Simulation summary

Formula	System	Theory	Remark	Gibbs energy of the second transition state relative to the separated reactants (Si-C breaks, 25 °C) [kJ/mol]
aqueous cleavage of the Si-C bond of Si(OH)3-CH2SiH3 (a cluster model of SiC or SiCO) by HF with H3O⁺	3 further explicit waters, etchant at 1 mol/L, its parts already together, dissociative path	PBE0-D3(BJ)/SMD//B3LYP-D4	this method missed its lab check; no saddle was found, so a constrained structure stands in for it	137.8